DFT results

Compound  Case  Theory  Remark  Result
gas-phase reaction InMe2(OiPr) + H2O → InMe2(OH) + iPrOH  -  CCSD(T)//PBE0-D3(BJ)  not checked against measurements; the saddle lies below the separated products; the reactants first form a complex; the barrier from the reactants' complex may be much higher  enthalpy of activation at 298 K (one step, relative to separated reactants) -55.1 kJ mol⁻¹
gas-phase reaction Si2H6 + H2O → SiH3(OH) + SiH4  -  PBE0-D3(BJ)  not checked against measurements; the barrier from the reactants' complex may be much higher  enthalpy of activation at 298 K (one step, relative to separated reactants) 153.0 kJ mol⁻¹; activation entropy at 298 K and 1 bar for a single step, relative to separated reactants -127 J/(mol K)
gas-phase reaction AsH2(OSiMe3) → AsH + SiMe3(OH)  -  CCSD(T)//PBE0-D3(BJ)  not checked against measurements; the products need a change of spin  one-step activation enthalpy at 298 K 213.7 kJ mol⁻¹
the gas-phase reaction SiBr2I2 → SiBr2 + I2  -  r2SCAN+rVV10//PBE0-D3(BJ)  the same calculation in ωB97M-V missed its lab check on main-group barriers; the saddle lies below the separated products  ΔH‡(298 K), single step 271.8 kJ mol⁻¹
gas-phase reaction Te(OEt)2 + NH3 → Te(NH2)(OEt) + EtOH  -  r2SCAN-D4//PBE0-D3(BJ)  not checked against measurements; the barrier from the reactants' complex may be much higher  enthalpy of activation at 298 K (one step, relative to separated reactants) 59.4 kJ mol⁻¹
gas-phase reaction TeHMe → Te + CH4  -  r2SCAN-D4//PBE0-D3(BJ)  not checked against measurements; the products need a change of spin  one-step activation enthalpy at 298 K 162.0 kJ mol⁻¹
gas-phase reaction WF6 + Si(NH2)(OSiH3)3 → W(NHSi(OSiH3)3)F5 + HF  second reactant: a molecular model of an amino group on oxide; surface modeled: silicon oxynitride  r2SCAN-D4//ωB97X-D3(BJ)  not checked against measurements  H(TS) − H(separated reactants) at 298 K on the singlet (S = 0) surface 83.4 kJ mol⁻¹
gas-phase reaction Zn(OEt)2 + H2O → Zn(OH)(OEt) + EtOH  -  CCSD(T)//PBE0-D3(BJ)  not checked against measurements; the saddle lies below the separated products; the reactants first form a complex; the barrier from the reactants' complex may be much higher  enthalpy of activation at 298 K (one step, relative to separated reactants) -28.6 kJ mol⁻¹
gas-phase reaction GaMe2(NHEt) → GaMe2(NH2) + C2H4  -  CCSD(T)//PBE0-D3(BJ)  not checked against measurements; a lower saddle may have been missed  one-step activation enthalpy at 298 K 291.1 kJ mol⁻¹
gas-phase silylation reaction CuCl + SiH<sub>4</sub> → Cu(SiH<sub>3</sub>) + HCl  -  CCSD(T)//ωB97X-D3(BJ)  not checked against measurements; its basis overbinds saddles with such heavy atoms, so the barrier is probably too low  H(TS) − H(separated reactants) at 298 K on the singlet (S = 0) surface 81.7 kJ mol⁻¹
gas-phase reaction Sn(dmap)2 + H2O → Sn(OH)(dmap) + Hdmap  dmap: 1-dimethylamino-2-propoxo  r2SCAN-D4//PBE0-D3(BJ)  not checked against measurements; the saddle lies below the separated products; the barrier from the reactants' complex may be much higher  enthalpy of activation at 298 K (one step, relative to separated reactants) 23.3 kJ mol⁻¹
the gas-phase reaction SiCl3(CH2CH2CH3) + Si(OCH3)(OSiH3)3 → SiCl2(OCH3)(CH2CH2CH3) + SiCl(OSiH3)3  second reactant: a molecular model of a methoxy group; surface modeled: silica  PBE0-D3(BJ)//ωB97X-D3(BJ)  not checked against measurements; part of the path wasn't followed, so the barrier may be higher  H(TS) − H(separated reactants) at 298 K on the singlet (S = 0) surface 91.5 kJ mol⁻¹
gas-phase formation of W(CH<sub>3</sub>)F<sub>5</sub> and Al(CH<sub>3</sub>)<sub>2</sub>F from WF<sub>6</sub> and Al(CH<sub>3</sub>)<sub>3</sub> via ligand exchange  -  ωB97M-V//ωB97X-D3(BJ)  not checked against measurements  H(TS) − H(separated reactants) at 298 K on the singlet (S = 0) surface 20.8 kJ mol⁻¹
gas-phase reaction GeF4 + H2S → GeF3(SH) + HF  -  ωB97M(2)//PBE0-D3(BJ)  not checked against measurements; the barrier from the reactants' complex may be much higher  enthalpy of activation at 298 K (one step, relative to separated reactants) 90.6 kJ mol⁻¹
gas-phase formation of In(CH<sub>3</sub>)<sub>2</sub>Cl and BCl<sub>2</sub>CH<sub>3</sub> from In(CH<sub>3</sub>)<sub>3</sub> and BCl<sub>3</sub> via ligand exchange  -  ωB97M-V//ωB97X-D3(BJ)  not checked against measurements  H(TS) − H(separated reactants) at 298 K on the singlet (S = 0) surface 15.5 kJ mol⁻¹
gas-phase reaction Ti(C5Me5)(OMe)3 → Ti(C5Me5)H(OMe)2 + HCHO  -  CCSD(T)//PBE0-D3(BJ)  not checked against measurements  one-step activation enthalpy at 298 K 226.2 kJ mol⁻¹
the gas-phase reaction GaMe2(iBu) → GaHMe2 + Me2C=CH2  -  ωB97M(2)//PBE0-D3(BJ)  the same calculation in ωB97M-V missed its lab check  one-step activation enthalpy at 298 K 126.1 kJ mol⁻¹
gas-phase reaction Al(CH3)3 + Si(OH)(OSiH3)3 → Al(CH3)2(OH) + Si(CH3)(OSiH3)3  second reactant: a molecular model of a lone silanol; surface modeled: silica  r2SCAN-D4//ωB97X-D3(BJ)  not checked against measurements  H(TS) − H(separated reactants) at 298 K on the singlet (S = 0) surface 10.7 kJ mol⁻¹
gas-phase formation of GaHF<sub>2</sub> and SiH<sub>3</sub>SiH<sub>2</sub>F from GaF<sub>3</sub> and Si<sub>2</sub>H<sub>6</sub> via ligand exchange  -  ωB97M-V//ωB97X-D3(BJ)  not checked against measurements  H(TS) − H(separated reactants) at 298 K on the singlet (S = 0) surface 2.6 kJ mol⁻¹
gas-phase reaction Ni(dmap)2 → NiH(dmap) + CH3N(CH3)CH2C(CH3)O  dmap: 1-dimethylamino-2-propoxide  r2SCAN+rVV10//ωB97M-V  the same calculation in ωB97M-V missed its lab check on main-group barriers; the saddle lies below the separated products; a ground state's spin is unsure; the products need a change of spin  ΔH‡(298 K), single step 148.0 kJ mol⁻¹
gas-phase reaction CH3C(CH3)C(CH3)CH3 → dmbd + H2  dmbd: 2,3-dimethylbutadiene  ωB97M(2)//PBE0-D3(BJ)  the same calculation in ωB97M-V missed its lab check on main-group barriers  ΔH‡(298 K), single step 266.0 kJ mol⁻¹
gas-phase H-atom attack on Ni(dmap)2 that leaves Ni(CH<sub>3</sub>N(CH<sub>3</sub>)CH<sub>2</sub>CH(CH<sub>2</sub>)O)(dmap) and releases H<sub>2</sub>  dmap: 1-dimethylamino-2-propoxide  ωB97M-V//ωB97X-D3(BJ)  this method missed its lab check on activation energies; spin-contaminated  enthalpic barrier at 298 K from infinitely separated reactants along the doublet reaction path 38.8 kJ mol⁻¹
gas-phase formation of CuCl and SiH<sub>2</sub>ClI from CuI and SiH<sub>2</sub>Cl<sub>2</sub> via ligand exchange  -  r2SCAN-D4//ωB97X-D3(BJ)  not checked against measurements; the saddle lies below the separated products  H(TS) − H(separated reactants) at 298 K on the singlet (S = 0) surface -35.1 kJ mol⁻¹
the gas-phase reaction Ru(acac)3 + HF → RuF(acac)2 + Hacac  acac: acetylacetonato  ωB97M(2)//PBE0-D3(BJ)  not checked against measurements; the saddle lies below the separated products; the barrier from the reactants' complex may be much higher  enthalpy of activation at 298 K (one step, relative to separated reactants) 86.2 kJ mol⁻¹